ScCuSnSe2Te in Cmcm, Ga-on-Sn substitution, 1 in every 6 substituted | DFT-PBEsol | substitution energy E_sub: 0.17 eV